Calculated properties

compound  symmetry  case  method  remark  result
amorphous indium gallium oxide with an atomic In:Ga ratio of 1:1  -  In atom (bonded to 5 O; 2.95 Å from the defect) at an O vacancy holding two H (charge +2; as one H on metal and a hydroxyl; the missing O was bonded to 2 In and 1 Ga; nearest metals Ga at 1.8 Å, In at 2.3 Å, In at 2.9 Å, In at 3.7 Å and Ga at 3.7 Å)  r²SCAN  not checked against measurements; a learned potential made the glass; without the cell's charged background, about 0.2 eV higher per unit of positive charge; with the core hole its sign may differ  initial-state In 1s binding energy relative to the average for indium in the defect-free film 0.81 eV; initial-state ΔBE(In 1s) vs. the same atom without the defect 0.52 eV
reaction of adsorbed Al(CH3)2 with adsorbed WCl6 to form adsorbed Al(CH3)2Cl and WCl5 on W(110)  -  -  harmonic transition-state theory on RPBE//rev-vdW-DF2  no saddle was found on the path; further bonds break past the saddle  common logarithm of the rate constant of the forward reaction in s⁻¹ per site, at 200 °C and unit coverages 12.0; common logarithm of the rate constant of the forward reaction in s⁻¹ per site, at 300 °C and unit coverages 12.1; common logarithm of the rate constant of the forward reaction in s⁻¹ per site, at 400 °C and unit coverages 12.2; lg(k_rev/s⁻¹) at 300 °C, site-normalised, unit coverages -12.2
amorphous gallium zinc oxide with an atomic Ga:Zn ratio of 1:1  -  Zn atom (bonded to 4 O; 3.53 Å from the defect) at interstitial H (charge -1; as a hydroxyl; nearest metals Zn at 2.4 Å, Ga at 2.5 Å, Ga at 2.6 Å, Zn at 2.6 Å and Ga at 2.9 Å)  LAK on r2SCAN geometries  such values missed their lab check; a learned potential made the glass; metals trap two of the electrons  ⁶⁷Zn NMR quadrupolar coupling parameter C_Q 24.7 MHz
ferroelectric Pca2_1 ZrO2(001) film sandwiched between Au(111) electrodes under short-circuit conditions  -  8-cation-layer monodomain film, abrupt interfaces, face-centered cubic gold strained to match, cubic fluorite as the polarization reference  r2SCAN+rVV10  not checked against measurements; an electrode reconstructed  out-of-plane polarisation at the film centre normalised to the bulk value 104 %
B-niobium pentoxide  C2/c  point defect Cd_Nb  r²SCAN  -  Cd–O nearest-neighbour bond length for charge +3 2.10 angstrom; Cd off-site displacement, q = +3 0.12 angstrom; Cd–O nearest-neighbour bond length for charge +2 2.12 angstrom; Cd off-site displacement, q = +2 0.34 angstrom; Cd–O nearest-neighbour bond length for charge +1 2.14 angstrom; Cd off-site displacement, q = +1 0.24 angstrom
monoclinic HfO2  P21/c  S on O's site next to interstitial Cu, charge +2, spin 1/2, on the O site with 3 Hf at a mean 2.08 Å, about C1 symmetry, nucleus: Cu with 3 O at 1.91 to 1.95 Å, 1 S at 2.25 Å and 2 Hf at 2.60 to 2.61 Å, part of the defect and with the most spin  r2SCAN on HSE06 geometries  transition-metal guests' couplings missed their lab check; much of the isotropic part may be the PAW potential's error; the orbital term is left out, and may be large  A_iso(⁶³Cu) -337 MHz
Cl/β-Si3N4(0001) (reconstructed, no other adsorbates, Cl coverage 12.0 nm⁻²)  -  reaction Cl(g) → Cl(surface), 1.50 nm² supercell  HSE06//r2SCAN+rVV10  not checked against measurements; a rebuilt layer, which a real surface needn't reach; its edge-sharing tetrahedra may be unusually reactive  average ΔE of reaction over the coverage range from zero to the present coverage -2.69 eV
amorphous form of In2O3  -  O atom (neighbours In at 2.13 Å (which has 6 O), In at 2.17 Å (6 O), In at 2.21 Å (5 O), In at 2.31 Å (6 O); 2.37 Å from the defect) at an O vacancy holding one H (charge +1; as H on metal; the missing O was bonded to 4 In; nearest metals In at 2.0 Å, In at 2.4 Å, In at 2.5 Å, In at 2.6 Å and In at 3.4 Å)  HSE06 ΔSCF on r2SCAN geometries  not checked against measurements; a learned potential made the glass; without the cell's charged background, about 0.2 eV higher per unit of positive charge  core-electron binding energy shift ΔCEBE of O 1s from the O mean in the defect-free film 0.08 eV
amorphous Ga2O3  -  O atom (bonded to 3 Ga; 3.39 Å from the defect) at interstitial H (charge +1; as a hydroxyl; nearest metals Ga at 2.4 Å, Ga at 2.5 Å, Ga at 2.7 Å, Ga at 3.0 Å and Ga at 3.5 Å)  LAK on r2SCAN geometries  such values missed their lab check; a learned potential made the glass; includes a lasting rearrangement of the glass  ¹⁷O quadrupole coupling constant (C_Q) 5.31 MHz
bare Cu2O(111)  -  C atom (in C11H19O2; bonded to H and 2 C) of reacted 2,2,6,6-tetramethyl-3,5-heptanedione (enol) (split into C11H19O2 (on Cu) and H (on O)), coverage 0.81 per nm²  r2SCAN on r2SCAN+rVV10 geometries  another termination may be more stable; the surface is metastable, as it has a lower form; includes a rearrangement of the slab; other products may be lower; less sure, as electrons probably drifted into a level that the hole pulls down  Q_Bader of C (final state, incl. core-hole charge) -1.27 e; Bader electrons gained by the adsorbate upon core-hole creation (overestimates the charge transfer) 0.26
bilayer of BiTeI (Te-Bi-I from the bottom) sliding from AbC AbC to AbC BcA stacking  -  bottom-up stacking notation, uppercase anions  DFT-LDA  not checked against measurements  peak interlayer shear stress out of AbC AbC stacking 417 MPa
Y2O3(111) (bixbyite, hydroxylated, 3.1 bridging OH/nm²)  -  band of the symmetric Mo-O stretch of O bonded to Mo and Y (one mode per cell) at the reacting site after the step O-H* + MoO2Cl2 → O-MoO2Cl* + HCl, 1.9 nm² surface cell  r2SCAN+rVV10  the product may have lower forms  d_avg of the bonds involved in the stretching mode 1.727 angstrom; Cartesian force constant of the bonded pair projected onto the bond axis 41.6 eV/Å²
bond-breaking step RhCl3* → RhCl2* + Cl* on hydrogen-precovered rhodium (111), 11.9 H nm⁻²  -  supercell area of 1.01 nm²  r2SCAN+rVV10//rev-vdW-DF2  the same calculation in rev-vdW-DF2 missed its lab check on clean surfaces' barriers; the slab's lower magnetic state isn't used; the clean surface's value is doubtful  change in apparent activation energy relative to the clean surface, both measured from the gas phase 1.24 eV
amorphous indium gallium oxide with an atomic In:Ga ratio of 3:1  -  In atom (bonded to 6 O at 2.13 to 2.35 Å), pristine structure from quench run 8  LAK on r2SCAN geometries  such values missed their lab check, which had only other elements; a learned potential made the glass  ¹¹⁵In NMR quadrupolar coupling parameter C_Q 144 MHz
pristine Cu(100)  -  ordered monolayer of the phosphonic acid C11H26NO3P (R-PO(OH)2 → RPO3H* + ½ H2, R = 11-aminoundecyl), packing density 4.51 molecules/nm², 2 per supercell  rev-vdW-DF2  -  no. of gauche bonds in tails 0 per cell; average number of molecule–surface bonds 2.5 per molecule; mean O_ads–Cu_surf bond length 2.05 angstrom
bare Ir(111) surface  -  band of the rock of CH3 bonded to N (the 3rd highest in wavenumber of 3 such; one mode per cell) at the reacting site before the step NMe2* + H* → HNMe2 (earlier: HNMe2 dissociates at a bond to H), 1.0 nm² surface cell  r2SCAN+rVV10  not checked against measurements  infrared band strength per cell for out-of-plane polarisation 0.0 km/mol